wurtzite GaN in P63mc, vacancy of Ga, charge 0, spin 3/2, about C3v symmetry, nucleus: Ga with 4 N at 1.94 to 1.95 Å, 4.41 Å from the atom with the most spin, mean of 6 alike
functional: DD-PBE0 on HSE06 geometries
nuclear quadrupole coupling constant (NQCC) of gallium-69: 2.23 MHz
net spin within the atom's Voronoi cell: 0.001 electrons

beta-Ga2O3 in C2/m, Mn on Ga's site, charge +1, spin 3/2, on the Ga site with 6 O at a mean 2.00 Å, about Cs symmetry, nucleus: Ga with 4 O at 1.82 to 1.89 Å, 3.31 Å from the atom with the most spin
functional: r²SCAN on HSE06 geometries
nuclear quadrupole coupling constant (NQCC) of gallium-69: 16.6 MHz
net spin within the atom's Voronoi cell: 0.003 electrons

InGaZnO₄ (IGZO) in P2/m, #10, H–vacancy complex (Hᵢ–V_Ga), Ga and Zn ordered in rows, charge -1, spin 1/2, about C1 symmetry, nucleus: Ga with 5 O at 1.89 to 2.15 Å, 3.86 Å from the atom with the most spin
functional: HSE06
remark: this charge is never the stable one
nuclear quadrupole coupling constant (NQCC) of gallium-69: 6.72 MHz
EFG asymmetry parameter η: 0.58
net spin within the atom's Voronoi cell: 0.001 electrons
Ns↑ − Ns↓ in the atom's PAW sphere: -0.001 electrons
local p-channel spin population (PAW-sphere projection): 0.001 electrons
atomic d spin population ρd (PAW sphere): 0.001 electrons